First-principles data

Crystal  Symmetry  Theory  Theoretical band gap [eV]
N2S3O2  C2/c  RS-DDH  3.01